First-principles data

Hf in place of one Mo atom 2.3 Å below the Mo/Si-terminated tetragonal MoSi2(110) surface / rev-vdW-DF2 / height of Hf above the clean surface's top atoms: -2.16 Å / displacement of Hf from the lattice site: 0.15 Å / distance from Hf to the nearest Si: 2.67 Å / distance from Hf to the nearest Mo: 3.07 Å / Bader charge of Hf: 1.18 e / largest displacement of a host atom: 0.25 Å